HSE06 ΔSCF run on nitrided SiO2 on 4H-SiC(11-20), Si atom (bonded to 4 C at 1.88 to 1.91 Å; 4.5 Å from the defect's centre; 6.8 Å into the 4H-SiC from the interface) at interstitial H (charge +1; 4.8 Å into the 4H-SiC from the interface) in a stack (remark: atoms' shifts narrowly missed their lab check; one small model of the interface; the frozen core made Si's shifts 12% too large in test molecules) finished: core-level Si 2p binding-energy shift (relative to the same atom without the defect) = 0.39 eV
PBEsol ΔSCF on HSE06 geometries run on SiO2 on Si(001), Si atom (bonded to 3 Si at 2.34 to 2.39 Å; 0.0 Å from the defect's centre; 0.8 Å into the Si from the interface) at a Si dangling bond (backed by three Si, a centre of the Pb family) (charge -1; 0.8 Å into the Si from the interface) in a stack (remark: atoms' shifts narrowly missed their lab check; one small model of the interface; the frozen core made Si's shifts 12% too large in test molecules) finished: core-level Si 2p binding-energy shift (relative to the same atom without the defect) = -1.40 eV, initial-state part of the Si 2p shift (relative to the same atom without the defect) = -1.12 eV, final-state (screening) part of the Si 2p shift (relative to the same atom without the defect) = -0.28 eV